DFT results

Q: What does r2SCAN meta-GGA give for tetragonal PtCo in P4/nmm, No. 129?
A: The mass density is 15.98 g/cm3, the energy relative to the most stable decomposition products is 69 meV per atom, the crystal binding energy relative to isolated atoms is 5.27 eV per atom and the total density of states (TDOS) at EF is 0.84 per eV per atom.
As measured, PtCo (P4/mmm) has a density of 15.5 g/cm³ (permanent magnet grade).

Task: estimate the r2SCAN meta-GGA result for trigonal AlGa2Pd2 in P-3m1, No. 164.
Answer: mass density 7.86 g/cm3, energy relative to the most stable decomposition products 10 meV per atom, crystal binding energy relative to isolated atoms 4.13 eV per atom and total density of states (TDOS) at EF 0.23 per eV per atom

Task: estimate the r2SCAN+rVV10 result for Sc2Zr3ZnSb3 in P63/mcm.
Answer: mass density 7.04 g/cm3, energy relative to the most stable decomposition products 34 meV per atom, crystal binding energy relative to isolated atoms 4.89 eV per atom and total density of states (TDOS) at EF 0.46 per eV per atom

Q: What does r2SCAN+rVV10 give for Na18Mg18RhSnBi16 in P4mm?
A: The mass density is 4.86 g/cm3, the energy relative to the most stable decomposition products is 51 meV per atom, the crystal binding energy relative to isolated atoms is 2.37 eV per atom and the total density of states (TDOS) at EF is 0.14 per eV per atom.

Task: estimate the r2SCAN meta-GGA result for monoclinic Nb2O9C2 in C2/m, No. 12.
Answer: mass density 3.30 g/cm3 and crystal binding energy relative to isolated atoms 6.27 eV per atom

Task: estimate the r2SCAN meta-GGA result for monoclinic PtZn2O4 in P2/c, No. 13.
Answer: mass density 8.30 g/cm3, energy relative to the most stable decomposition products 7 meV per atom and crystal binding energy relative to isolated atoms 4.08 eV per atom

Q: What does r2SCAN+rVV10 give for tetragonal CoNdGe in P4/nmm, No. 129?
A: The mass density is 7.70 g/cm3, the energy relative to the most stable decomposition products is 31 meV per atom and the total density of states (TDOS) at EF is 0.31 per eV per atom.

Q: What does r2SCAN+rVV10 give for Mg2HfO4 in R-3m?
A: The mass density is 6.27 g/cm3, the energy relative to the most stable decomposition products is 169 meV per atom and the crystal binding energy relative to isolated atoms is 6.34 eV per atom.

Task: estimate the r2SCAN+rVV10 result for EuIn16HfAs6Se36 in P1.
Answer: mass density 5.50 g/cm3, energy relative to the most stable decomposition products 56 meV per atom and crystal binding energy relative to isolated atoms 3.37 eV per atom

Task: estimate the r2SCAN meta-GGA result for tetragonal W4Ge in P4/nmm, No. 129.
Answer: mass density 17.19 g/cm3, crystal binding energy relative to isolated atoms 7.10 eV per atom and total density of states (TDOS) at EF 0.22 per eV per atom

Task: estimate the r2SCAN meta-GGA result for monoclinic OsNbTi4 in C2/m, No. 12.
Answer: mass density 8.05 g/cm3, energy relative to the most stable decomposition products 24 meV per atom, crystal binding energy relative to isolated atoms 5.82 eV per atom and total density of states (TDOS) at EF 1.15 per eV per atom

Task: estimate the r2SCAN meta-GGA result for monoclinic Pt3W in Cm, No. 8.
Answer: mass density 20.98 g/cm3, energy relative to the most stable decomposition products 18 meV per atom, crystal binding energy relative to isolated atoms 6.54 eV per atom and total density of states (TDOS) at EF 0.59 per eV per atom

Q: What does r2SCAN meta-GGA give for hexagonal Pt3Sc in P63/mmc, No. 194?
A: The mass density is 16.45 g/cm3, the energy relative to the most stable decomposition products is 76 meV per atom, the crystal binding energy relative to isolated atoms is 6.31 eV per atom and the total density of states (TDOS) at EF is 0.84 per eV per atom.

Task: estimate the r2SCAN+rVV10 result for Ca2LaAl3Sn2O12 in I41/acd.
Answer: mass density 4.95 g/cm3, energy relative to the most stable decomposition products 1 meV per atom and crystal binding energy relative to isolated atoms 6.11 eV per atom

Q: What does r2SCAN meta-GGA give for orthorhombic SrLi2SiO4 in Ama2, No. 40?
A: The mass density is 3.54 g/cm3, the energy relative to the most stable decomposition products is 21 meV per atom and the crystal binding energy relative to isolated atoms is 5.48 eV per atom.

Q: What does r2SCAN meta-GGA give for orthorhombic CaCs2Cl4 in Pnma, No. 62?
A: The mass density is 2.70 g/cm3, the energy relative to the most stable decomposition products is 124 meV per atom and the crystal binding energy relative to isolated atoms is 3.62 eV per atom.

Task: estimate the r2SCAN+U result for triclinic Mo2W4Y5O26 in P-1, No. 2.
Answer: mass density 5.56 g/cm3 and energy relative to the most stable decomposition products 63 meV per atom

Task: estimate the r2SCAN meta-GGA result for rhombohedral Ti2PS2 in R-3m, No. 166.
Answer: mass density 3.46 g/cm3, energy relative to the most stable decomposition products 62 meV per atom, crystal binding energy relative to isolated atoms 5.12 eV per atom and total density of states (TDOS) at EF 0.50 per eV per atom

Q: What does r2SCAN+rVV10 give for orthorhombic VAgCs2Te4 in Fddd, No. 70?
A: The mass density is 5.03 g/cm3, the energy relative to the most stable decomposition products is 34 meV per atom and the crystal binding energy relative to isolated atoms is 3.20 eV per atom.

Q: What does r2SCAN meta-GGA give for orthorhombic HgAgZr in Pnma, No. 62?
A: The mass density is 10.97 g/cm3, the energy relative to the most stable decomposition products is 78 meV per atom, the crystal binding energy relative to isolated atoms is 3.09 eV per atom and the total density of states (TDOS) at EF is 0.51 per eV per atom.

Q: What does r2SCAN+rVV10 give for 2H-MoS2 in P63/mmc, No. 194?
A: The mass density is 4.90 g/cm3, the energy relative to the most stable decomposition products is -183 meV per atom and the crystal binding energy relative to isolated atoms is 5.02 eV per atom.
Experimentally, MoS2 (P63/mmc) has a density of 5060 kg/m³ (hexagonal, 298 K) and a cohesive energy of 5.13 eV per atom (heats of formation).

Q: What does r2SCAN+U give for orthorhombic CdIr5NiMgB2 in Cmmm, No. 65?
A: The mass density is 14.94 g/cm3 and the total density of states (TDOS) at EF is 0.41 per eV per atom.

Task: estimate the r2SCAN meta-GGA result for hexagonal Ir2B in P63/mmc, No. 194.
Answer: mass density 18.50 g/cm3, crystal binding energy relative to isolated atoms 6.98 eV per atom and total density of states (TDOS) at EF 0.567 per eV per atom

Q: What does r2SCAN meta-GGA give for trigonal AlCo3Fe2 in P-3m1, No. 164?
A: The mass density is 7.66 g/cm3, the energy relative to the most stable decomposition products is -2 meV per atom, the crystal binding energy relative to isolated atoms is 4.86 eV per atom and the total density of states (TDOS) at EF is 0.15 per eV per atom.